First-principles data

| crystal | case | theory | Sc-O Wiberg bond order (bond to the leaving group) | intrinsic atomic orbital charge on the central Sc [e] | intrinsic atomic orbital charge on the leaving O [e] | Sc-O Wiberg bond order (forming bond) |
|---|---|---|---|---|---|---|
| first transition state in the aqueous cleavage of the Sc-O bond of Sc(OH)2(H2O)-OSi(OH)3 (a cluster model of a silicate of Sc) by H3PO4 | 3 further explicit waters, etchant at 1 mol/L, a path on which the metal first binds the new group; at this point: Sc-O forms | ωB97M-V/SMD//B3LYP-D4 | 0.79 | 1.42 | -0.96 | 0.12 |